Calculated properties

Crystal, Symmetry, Theory, Total magnetic moment per atom [μB per atom]
SrY3Zn2Si2Sb2, R-3m, r2SCAN meta-GGA, 0.00
N2H8ThW6S20Br14, #2, HSE06+D3, 0.00